Computed values

Compound  System  Functional  Remark  r(Cl···Si) of the scissile bond in the transition structure [Å]  Transition-state imaginary-mode wavenumber with immobile slab atoms, sign dropped [cm^-1]  Bader charge on the adsorbate in the transition state (net) [e]  E_ZPE(TS) − E_ZPE(IS) [eV]
dissociation of adsorbed SiCl4 into SiCl3* and Cl* on Si-terminated WSi2(112) (tetragonal phase) bearing 4.0 N(CH3)2 per nm²  1.24 nm² cell  rev-vdW-DF2  the barrier may be too low, as DFT didn't follow the whole path  2.80  23  -0.84  -0.05